* amorphous indium gallium zinc oxide with an atomic ratio of In:Ga:Zn = 1:3:2, Ga atom (bonded to 4 O; 3.49 Å from the defect) at an O vacancy (charge 0; the missing O was bonded to 2 Ga and 2 Zn; nearest metals Zn at 1.5 Å, Ga at 1.5 Å, Zn at 2.3 Å, Ga at 2.3 Å and Ga at 3.5 Å): HSE06 on r2SCAN geometries (remark: such values missed their lab check; a learned potential made the glass) quadrupole coupling C_Q of ⁷¹Ga -21.0 MHz
* ferroelectric o-phase (Pca21) Hf0.5Zr0.5O2 (001) layer between two grounded W (110) contacts, 8 cation planes thick, ordered alloy, bcc W strained to fit the film, abrupt single-domain model, polarization counted from cubic fluorite, with W in place of all the outermost cations and 1 O added for each outermost cation at its top interface, polarized toward the top interface: RPBE on r2SCAN+rVV10 geometries (remark: not checked against measurements) out-of-plane electric field in the film (negative if it opposes the polarization) -0.1 MV/cm